HfO₂(001) (monoclinic, clean surface), F atom (bonded to Mo; F-Mo 1.84 Å) of intact adsorbed MoF6, surface concentration Γ = 0.95 nm⁻² / r²SCAN ΔSCF on r²SCAN+rVV10 geometries (remark: not checked against measurements; the surface is metastable, as it has a lower form; partly dissociated, with a bond stretched by over 18%; at best metastable, as a reacted form is lower; a bond of the surface opens; less sure, as electrons probably drifted into a level that the hole pulls down) / F 1s binding energy shift relative to F bonded to Mo in gas-phase MoF₆: -2.56 eV / final-state term of ΔBE(F 1s) vs. gas-phase MoF₆ (reference F bonded to Mo): -1.49 eV